First-principles data

r2SCAN meta-GGA run on La2AgTl [P4/mmm] finished: ΔHf = -0.40 eV atom⁻¹
r2SCANh run on Cd3 Mg1 O8 [R-3] finished: ΔHf = -0.94 eV atom⁻¹